{"compound": "Li2RaSiS4", "space_group": "I-42m, no. 121", "system": "neutral Ra vacancy defect (Vac_Ra), 32-atom cell, μ_i = μ_i(pure element)", "method": "r2SCAN", "formation enthalpy [eV]": 7.90}
{"compound": "t-HfO2", "system": "substitutional Ir on the Hf site (Ir_Hf), 1 of 8 replaced", "method": "r2SCAN", "cell spin magnetic moment [Bohr magnetons]": 1, "largest single-site spin moment (m_max) [Bohr magnetons]": 0.579}
{"compound": "Na2HOBr", "space_group": "P21/m, no. 11", "system": "neutral H vacancy defect (Vac_H), 30-site supercell", "method": "GW (G0W0@HSE06)", "calculated E_gap (HOMO-LUMO) [eV]": 5.568}
{"compound": "Hf2GeSiO8", "space_group": "Cmmm", "system": "neutral O vacancy (next to 1 Ge, 1 Hf and 1 Si), 24-atom cell, from the pure elements", "method": "r2SCAN+D3(BJ)-ATM", "formation enthalpy [eV]": 4.13}